Simulation summary

According to HSE06, MgN4Si2Zn (Pc) (ε_[010] = +1.2%, uniaxial) has a computed direct gap Eg,dir of 5.437 eV.
According to PBEsol, 2H-LiNbS2 (-3.6% uniaxial deformation along [11-20], cell otherwise fixed) has a computed direct gap Eg,dir of 1.586 eV.
At the PBEsol level, PbS6SrZr2 (Pmm2) shows a computed direct gap Eg,dir of 0.681 eV.
According to GW (G0W0 from PBE), Ga4SSeTe2 (P3m1) ((0001) plane strained biaxially by -1.2%) has a computed direct gap Eg,dir of 0.909 eV.
According to HSE06, wurtzite InSb (P63mc) (remark: doubtful: the result may have an error that comes from the set-up or the analysis) has a computed direct gap Eg,dir of 0.482 eV. In experiments on InSb (sphalerite, F-43m), the band gap is 0.17 eV (300 K, direct).
At the HSE03 level, HfO8Si2Zr (Immm) shows a computed direct gap Eg,dir of 2.988 eV.
According to rev-vdW-DF2, yellow I3In ((001) plane strained biaxially by -1.5%) has a computed direct gap Eg,dir of 1.823 eV.
At the PBEsol level, Br6Rb2Te (Fm-3m) (with the lattice vectors of Rb2TeCl6) shows a computed direct gap Eg,dir of 1.824 eV.